{"formula": "SiO2 (amorphous, dried, strained exposed Si, 1.4 free OH/nm²)", "case": "tricarbonyl(trimethylenemethane)ruthenium adsorbed on a full inhibitor layer of butanethiol (bound by BuSH → C4H9S* + H*; 0.7 per nm²), 1.45 nm² cell", "xc": "transition-state theory on ωB97M-V//r2SCAN+rVV10", "remark": "not checked against measurements; one patch of a glass that a learned potential made; the slab has a lower form; with estimated vibrations", "Arrhenius activation energy of molecular desorption (250 °C) [eV]": 0.68, "log10 of the rate constant of molecular desorption in s⁻¹ (150 °C)": 9.5, "log10 of the rate constant of molecular desorption in s⁻¹ (250 °C)": 11.0, "log10 of the rate constant of molecular desorption in s⁻¹ (350 °C)": 12.1}
{"formula": "amorphous HfO2 with 6.7 OH/nm²", "case": "trimethylindium adsorbed on a full inhibitor layer of aniline (bound by aniline + OH* → C6H6N* + H2O; 4.2 per nm²), less one molecule per cell,, 1.19 nm² cell", "xc": "transition-state theory on r2SCAN+rVV10", "remark": "not checked against measurements; one patch of a glass that a learned potential made; with estimated vibrations", "Arrhenius activation energy of molecular desorption (250 °C) [eV]": 0.70, "log10 of the prefactor of molecular desorption in s⁻¹ (250 °C)": 16.3, "log10 of the rate constant of molecular desorption in s⁻¹ (150 °C)": 8.0, "log10 of the rate constant of molecular desorption in s⁻¹ (250 °C)": 9.6, "log10 of the rate constant of molecular desorption in s⁻¹ (350 °C)": 10.7}
{"formula": "Ru (0001), bare", "case": "HfCl4 adsorbed on a full inhibitor layer of p-toluidine (bound by toluidine → C7H8N* + ½ H2; 1.9 per nm²), less one molecule per cell,, 1.57 nm² cell", "xc": "transition-state theory on r2SCAN+rVV10", "remark": "not checked against measurements; with estimated vibrations", "Arrhenius activation energy of molecular desorption (250 °C) [eV]": 3.03, "log10 of the prefactor of molecular desorption in s⁻¹ (250 °C)": 17.6, "log10 of the rate constant of molecular desorption in s⁻¹ (150 °C)": -18.6, "log10 of the rate constant of molecular desorption in s⁻¹ (250 °C)": -11.6, "log10 of the rate constant of molecular desorption in s⁻¹ (350 °C)": -7.0}
{"formula": "bare W(110)", "case": "MoO2Br2 adsorbed on a full inhibitor layer of butanethiol (bound by BuSH → C4H9S* + ½ H2; 6.1 per nm²), 1.48 nm² cell", "xc": "transition-state theory on r2SCAN+rVV10", "remark": "not checked against measurements; the adsorbed precursor is ionized, so this holds only at about one per cell; with estimated vibrations", "Arrhenius activation energy of molecular desorption (400 °C) [eV]": 0.65, "log10 of the prefactor of molecular desorption in s⁻¹ (400 °C)": 17.0, "log10 of the rate constant of molecular desorption in s⁻¹ (250 °C)": 10.7, "log10 of the rate constant of molecular desorption in s⁻¹ (400 °C)": 12.1, "log10 of the rate constant of molecular desorption in s⁻¹ (550 °C)": 13.0}
{"formula": "amorphous Si3N4 surface with 4.3 NH2 nm⁻² and 4.3 NH nm⁻²", "case": "HfCl4 adsorbed on a full inhibitor layer of phenol (bound by phenol → C6H5O* + H*; 1.7 per nm²), 1.16 nm² cell", "xc": "transition-state theory on HSE06-D3(BJ)//r2SCAN+rVV10", "remark": "not checked against measurements; one patch of a glass that a learned potential made; the slab has a lower form; with estimated vibrations", "Arrhenius activation energy of molecular desorption (250 °C) [eV]": 2.23, "log10 of the rate constant of molecular desorption in s⁻¹ (150 °C)": -7.8, "log10 of the rate constant of molecular desorption in s⁻¹ (250 °C)": -2.7, "log10 of the rate constant of molecular desorption in s⁻¹ (350 °C)": 0.7}
{"formula": "clean TiN(100)", "case": "bis(acetylacetonato)dicarbonylruthenium adsorbed on a full inhibitor layer of bis(dimethylamino)dimethylsilane (bound by SiMe2(NMe2)2 → SiC4H12N* + C2H6N*; 1.1 per nm²), less one molecule per cell,, 1.78 nm² cell", "xc": "transition-state theory on optB88-vdW//r2SCAN+rVV10", "remark": "not checked against measurements; with estimated vibrations", "Arrhenius activation energy of molecular desorption (250 °C) [eV]": 4.12, "log10 of the rate constant of molecular desorption in s⁻¹ (150 °C)": -27.0, "log10 of the rate constant of molecular desorption in s⁻¹ (250 °C)": -17.6, "log10 of the rate constant of molecular desorption in s⁻¹ (350 °C)": -11.3}
{"formula": "non-crystalline RuO2 skin on Ru(0001) carrying 3.8 OH groups per nm² (native oxide of ruthenium, modelled)", "case": "MoCl5 adsorbed on a full inhibitor layer of butanethiol (bound by BuSH + OH* → C4H9S* + H2O; 3.8 per nm²), 1.57 nm² cell", "xc": "transition-state theory on rev-vdW-DF2//r2SCAN+rVV10", "remark": "not checked against measurements; its electronic state is in doubt; one patch of a glass that a learned potential made; the adsorbed precursor is ionized, so this holds only at about one per cell; with estimated vibrations", "Arrhenius activation energy of molecular desorption (400 °C) [eV]": 0.94, "log10 of the rate constant of molecular desorption in s⁻¹ (250 °C)": 7.7, "log10 of the rate constant of molecular desorption in s⁻¹ (400 °C)": 9.8, "log10 of the rate constant of molecular desorption in s⁻¹ (550 °C)": 11.1}
{"formula": "Mo (110), bare", "case": "MoCl5 adsorbed on a full inhibitor layer of octylphosphonic acid (bound by OctPO3H2 → PC8H18O3* + ½ H2; 5.9 per nm²), less one molecule per cell,, 1.54 nm² cell", "xc": "transition-state theory on optB88-vdW//r2SCAN+rVV10", "remark": "not checked against measurements; each molecule is taken to wait as the bound ion; the adsorbed precursor is ionized, so this holds only at about one per cell; the reference layer relaxed to a lower form; with estimated vibrations", "Arrhenius activation energy of molecular desorption (400 °C) [eV]": 1.51, "log10 of the rate constant of molecular desorption in s⁻¹ (250 °C)": 2.3, "log10 of the rate constant of molecular desorption in s⁻¹ (400 °C)": 5.6, "log10 of the rate constant of molecular desorption in s⁻¹ (550 °C)": 7.6}
{"formula": "Cu (110), bare", "case": "tricarbonyl(trimethylenemethane)ruthenium adsorbed on a full inhibitor layer of (dimethylamino)trimethylsilane (bound by SiMe3(NMe2) → SiC5H14N* + ½ H2; 1.9 per nm²), less one molecule per cell,, 1.08 nm² cell", "xc": "transition-state theory on optB88-vdW//r2SCAN+rVV10", "remark": "not checked against measurements; with estimated vibrations", "Arrhenius activation energy of molecular desorption (250 °C) [eV]": 1.52, "log10 of the rate constant of molecular desorption in s⁻¹ (150 °C)": -0.1, "log10 of the rate constant of molecular desorption in s⁻¹ (250 °C)": 3.4, "log10 of the rate constant of molecular desorption in s⁻¹ (350 °C)": 5.8}
{"formula": "bare TaN(100), cubic phase, distorted", "case": "acetylacetone (enol) adsorbed, 1.54 nm² cell", "xc": "transition-state theory on optB88-vdW//r2SCAN+rVV10", "remark": "not checked against measurements; a structure isn't fully relaxed; its electronic state is in doubt; the ideal slab's distortion is peculiar to this cell", "Arrhenius activation energy of molecular desorption (250 °C) [eV]": 3.09, "log10 of the rate constant of molecular desorption in s⁻¹ (150 °C)": -16.7, "log10 of the rate constant of molecular desorption in s⁻¹ (250 °C)": -9.6, "log10 of the rate constant of molecular desorption in s⁻¹ (350 °C)": -4.8, "log10 of the rate constant of molecular desorption in s⁻¹ (450 °C)": -1.4}
{"formula": "wz-CoO(0001) with 5.7 bridging OH nm⁻², as a model of the native oxide on cobalt", "case": "tricarbonyl(trimethylenemethane)ruthenium adsorbed on a full inhibitor layer of aniline (bound by aniline + OH* → C6H6N* + H2O; 3.6 per nm²), 1.40 nm² cell", "xc": "transition-state theory on HSE06-D3(BJ)//r2SCAN+rVV10", "remark": "not checked against measurements; with estimated vibrations", "Arrhenius activation energy of molecular desorption (250 °C) [eV]": 0.57, "log10 of the rate constant of molecular desorption in s⁻¹ (150 °C)": 10.7, "log10 of the rate constant of molecular desorption in s⁻¹ (250 °C)": 12.1, "log10 of the rate constant of molecular desorption in s⁻¹ (350 °C)": 12.9}